DFT results

Compound & Symmetry & Case & Method & Remark & Result \\
\hline
Ba$_4$PI$_5$ & C2/m & (100) surface, slab thickness = 10.1 Å & HSE06 & - & ionisation energy 5.13 eV \\
ScHfRhZn & P4mm & (110) surface, slab thickness = 4.6 Å & PBEsol & - & work function Φ 3.85 eV \\
CdMn2Br6 & C2/m & sheet, 2 layers & LDA & - & maximum local spin moment 4.329 μ_B \\
rhombohedral ScCuO$_2$ & - & $\mathrm{Hf_{Cu}}$, site fraction 1/7 & LDA & doubtful: it includes the strain energy of another functional's geometry & substitution energy -0.62 eV \\